We ran r2SCAN meta-GGA on Ba2Bi2Sr (P-3m1, #164) and found that its a is 5.889 Å, its lattice parameter c is 7.511 Å, its D_calc is 5.744 g/cm³ and its mean nearest-neighbour distance is 3.530 Å.
We ran r2SCAN meta-GGA on Ti3Sn (Pm-3m) (+0.5% uniaxial strain along [111]) and found that its a is 4.159 Å, its D_calc is 6.056 g/cm³, its mean nearest-neighbour distance is 2.935 Å, its shortest bond length from Ti to its first coordination sphere is 2.935 Å, its distance from Ti to its farthest first-shell neighbor is 2.946 Å and its average transverse strain is -0.087 %. In experiments on unstrained Ti3Sn (P63/mmc), the density is 6 g/cm³.
We ran DFT (PBEsol) on CuBOSe (Cc) (at 6 GPa) and found that its a is 6.636 Å, its cell parameter along the b axis is 8.237 Å, its lattice parameter c is 4.224 Å, its D_calc is 5.935 g/cm³, its mean nearest-neighbour distance is 1.784 Å and its shortest bond length from B to its first coordination sphere is 1.407 Å.
We ran r2SCAN meta-GGA on Cu2ZnCdV2O8 (C2/m) (+1.5% biaxial strain in the (001) plane) and found that its a is 8.922 Å, its cell parameter along the b axis is 5.891 Å, its lattice parameter c is 6.334 Å, its D_calc is 5.335 g/cm³, its mean nearest-neighbour distance is 1.821 Å and its shortest bond length from Zn to its first coordination sphere is 2.121 Å.
When S3Se3Sn2Zr (P3m1, #156) is calculated with r2SCAN+D3(BJ), the a is 3.738 Å, the lattice parameter c is 18.18 Å, the D_calc is 4.997 g/cm³, the mean nearest-neighbour distance is 2.619 Å, the shortest bond length from Sn to its first coordination sphere is 2.595 Å and the distance from Sn to its farthest first-shell neighbor is 2.684 Å.
When MnO6Pd2Pt (Cmmm, #65) (biaxially strained by +0.75% in the (001) plane) is calculated with r2SCAN meta-GGA, the a is 7.182 Å, the cell parameter along the b axis is 10.00 Å, the lattice parameter c is 3.140 Å, the D_calc is 8.228 g/cm³, the mean nearest-neighbour distance is 2.011 Å and the shortest bond length from O to its first coordination sphere is 1.952 Å.
When Ti3Mo3Ge2Si (P-62m) is calculated with r2SCAN meta-GGA, the a is 6.993 Å, the lattice parameter c is 3.273 Å, the D_calc is 7.245 g/cm³, the mean nearest-neighbour distance is 2.562 Å and the average distance from Mo to its 4 nearest neighbors is 2.536 Å.
We ran r2SCAN meta-GGA on MgIr3 (Imm2) (-1.5% biaxial strain in the (001) plane) and found that its a is 2.707 Å, its cell parameter along the b axis is 8.670 Å, its lattice parameter c is 4.814 Å, its D_calc is 17.66 g/cm³, its mean nearest-neighbour distance is 2.643 Å and its shortest bond length from Mg to its first coordination sphere is 2.636 Å.
When BaSrNb2O6 (Fm-3m) (at 2.5 GPa) is calculated with r2SCAN meta-GGA, the a is 8.104 Å, the D_calc is 6.325 g/cm³, the mean nearest-neighbour distance is 2.194 Å, the shortest bond length from Ba to its first coordination sphere is 2.865 Å, the distance from Ba to its farthest first-shell neighbor is 2.865 Å and the relative change in volume ΔV/V0 is -1.284 %.
We ran r2SCAN meta-GGA on AsLaPt (I4_1md, #109) (biaxially strained by +3% in the (110) plane) and found that its a is 4.247 Å, its lattice parameter c is 15.61 Å, its D_calc is 9.662 g/cm³, its mean nearest-neighbour distance is 2.729 Å, its shortest bond length from La to its first coordination sphere is 3.169 Å and its distance from La to its farthest first-shell neighbor is 3.401 Å.
When GeSi3Sn2 (P3m1, #156) is calculated with r2SCAN meta-GGA, the a is 4.148 Å, the lattice parameter c is 10.17 Å, the D_calc is 4.323 g/cm³ and the mean nearest-neighbour distance is 2.481 Å.
We ran HSE06 hybrid DFT on zinc-blende AsB and found that its a is 4.772 Å, its D_calc is 5.242 g/cm³, its mean nearest-neighbour distance is 2.066 Å and its average distance from As to its 4 nearest neighbors is 2.066 Å. Measurements on it find a = 4.777 Å (cubic, 298 K) and a density of 5.22 g/cm³.